Within rev-vdW-DF2, orthorhombic O₅Se₄W₃ in Amm2 (at 1 GPa) is found to have a d_max from W to its first coordination shell of 1.947 Å and a ΔV/V of -3.006 %.
TaWMo2Se8 in Pmm2 (-1.2% biaxial strain in the (010) plane) was studied in PBE+D3(BJ), where its d_max from W to its first coordination shell equals 2.533 Å and its strain component in the direction normal to (010) equals 0.474 %.
Within PBEsol, HfWO5 in Pm (+3% biaxial strain in the (100) plane) is found to have a d_max from W to its first coordination shell of 2.011 Å and a strain component in the direction normal to (100) of -1.851 %.
WMo3S6Se2 in Cm (+1.5% biaxial strain in the (100) plane) was studied in r²SCAN+D3(BJ), where its d_max from W to its first coordination shell equals 2.536 Å and its strain component in the direction normal to (100) equals -0.575 %.
monoclinic Si₆TiWZr in P2 (+1.5% biaxial strain in the (001) plane) was studied in r2SCAN, where its d_max from W to its first coordination shell equals 2.824 Å and its strain component in the direction normal to (001) equals -0.582 %.
orthorhombic IrO₄W in Pmmm (+1% uniaxial strain along [100]) was studied in PBE, where its d_max from W to its first coordination shell equals 2.062 Å.
monoclinic S₇SeW₄ in Cm (-1.2% biaxial strain in the (100) plane) was studied in PBE+D3(BJ), where its d_max from W to its first coordination shell equals 2.523 Å and its strain component in the direction normal to (100) equals 0.422 %.
orthorhombic MoW₄ in Fmmm was studied in PBE, where its d_max from W to its first coordination shell equals 2.762 Å.
orthorhombic N₃PW in Amm2 was studied in PBEsol, where its d_max from W to its first coordination shell equals 2.014 Å.
Within PBE+D3(BJ), orthorhombic MoSe₈W₃ in Imm2 (+1.6% biaxial strain in the (010) plane) is found to have a d_max from W to its first coordination shell of 2.546 Å and a strain component in the direction normal to (010) of -0.608 %.
monoclinic NbS₄W in Cm (+1.6% uniaxial strain along [001]) was studied in PBE+D3(BJ), where its d_max from W to its first coordination shell equals 2.422 Å and its mean transverse strain ε_trans equals -0.271 %.
Within PBEsol, orthorhombic GeSi₃W₂ in Cmmm (-1% uniaxial strain along [100]) is found to have a d_max from W to its first coordination shell of 2.666 Å and a mean transverse strain ε_trans of 0.210 %.
orthorhombic O₅TiW in Amm2 (-1.5% biaxial strain in the (100) plane) was studied in PBE, where its d_max from W to its first coordination shell equals 2.015 Å and its strain component in the direction normal to (100) equals 0.189 %.
orthorhombic MoO₉W₂ in Cmmm (+2.4% uniaxial strain along [010]) was studied in PBEsol, where its d_max from W to its first coordination shell equals 1.932 Å and its mean transverse strain ε_trans equals -0.302 %.
Within PBE, orthorhombic GeSi₉W₅ in Fmm2 (-1.6% uniaxial strain along [010]) is found to have a d_max from W to its first coordination shell of 2.679 Å and a mean transverse strain ε_trans of 0.228 %.
monoclinic Mo₃N₄W in P2/m (+1% uniaxial strain along [010]) was studied in PBEsol, where its d_max from W to its first coordination shell equals 2.159 Å and its mean transverse strain ε_trans equals -0.249 %.
WGeSi in Cm (+2% biaxial strain in the (001) plane) was studied in PBE, where its d_max from W to its first coordination shell equals 2.810 Å and its strain component in the direction normal to (001) equals -0.812 %.
Within PBEsol, orthorhombic Ta₂W in Fmmm (+0.75% uniaxial strain along [100]) is found to have a d_max from W to its first coordination shell of 2.816 Å and a mean transverse strain ε_trans of -0.263 %.
orthorhombic MoS₉W₂ in Cmmm (at 4 GPa) was studied in PBEsol, where its d_max from W to its first coordination shell equals 2.312 Å and its ΔV/V equals -4.878 %.
NbWN2Cl2 in Cm (-1.2% biaxial strain in the (100) plane) was studied in PBE+D3(BJ), where its d_max from W to its first coordination shell equals 1.991 Å and its strain component in the direction normal to (100) equals -0.131 %.
monoclinic Mo₂TaW₅ in Pm (+2% biaxial strain in the (010) plane) was studied in PBEsol, where its d_max from W to its first coordination shell equals 2.845 Å and its strain component in the direction normal to (010) equals -1.674 %.
Within r2SCAN, orthorhombic N₂TaW in Pmm2 (+0.75% biaxial strain in the (001) plane) is found to have a d_max from W to its first coordination shell of 2.227 Å and a strain component in the direction normal to (001) of -0.424 %.
Within r²SCAN+D3(BJ), WMoS3Se in Cm (-0.75% biaxial strain in the (100) plane) is found to have a d_max from W to its first coordination shell of 2.520 Å and a strain component in the direction normal to (100) of 0.416 %.
orthorhombic MoSe₄Te₄W₃ in Pmm2 was studied in PBE+D3(BJ), where its d_max from W to its first coordination shell equals 2.715 Å.
monoclinic NiSi₄Ti₂W in Pm (+1.2% biaxial strain in the (001) plane) was studied in PBEsol, where its d_max from W to its first coordination shell equals 3.224 Å and its strain component in the direction normal to (001) equals -1.484 %.
W3Mo4 in Fmmm was studied in PBE, where its d_max from W to its first coordination shell equals 2.761 Å.
WMoGeSi3 in Pm (+1% biaxial strain in the (001) plane) was studied in PBEsol, where its d_max from W to its first coordination shell equals 2.707 Å and its strain component in the direction normal to (001) equals -0.382 %.
monoclinic Mo₂SeTe₇W₂ in Pm (-2% biaxial strain in the (001) plane) was studied in PBE+D3(BJ), where its d_max from W to its first coordination shell equals 2.801 Å and its strain component in the direction normal to (001) equals 3.356 %.
monoclinic Mo₃S₈W in Cm (+1% uniaxial strain along [010]) was studied in PBE+D3(BJ), where its d_max from W to its first coordination shell equals 2.410 Å and its mean transverse strain ε_trans equals -0.208 %.
Within PBEsol, orthorhombic S₃W in Imma (+1% biaxial strain in the (010) plane) is found to have a d_max from W to its first coordination shell of 2.369 Å and a strain component in the direction normal to (010) of -0.550 %.
Within PBE, W2Co2CuAl3 in Pmmm (-0.75% biaxial strain in the (100) plane) is found to have a d_max from W to its first coordination shell of 2.727 Å and a strain component in the direction normal to (100) of 1.055 %.
W3N8 in Cmmm (+1% biaxial strain in the (100) plane) was studied in PBE, where its d_max from W to its first coordination shell equals 2.270 Å and its strain component in the direction normal to (100) equals -0.639 %.